Calculated properties

We ran DD-PBE0 on HSE06 geometries on substitutional mercury on the silicon site (Hg_Si) in 4H-SiC (4H polytype, charge +1, spin 3/2, on the hexagonal site of Si, about C3v symmetry, nucleus: C with 3 Si at 1.86 Å and 1 Hg at 2.19 Å, with the most spin, mean of 4 alike) and found that its isotropic ¹³C hyperfine coupling a is 8.77 MHz, its axial ¹³C hyperfine coupling b (A∥ = a + 2b) is 11.7 MHz and its net spin on the atom (in its Voronoi cell) is 0.414 electrons.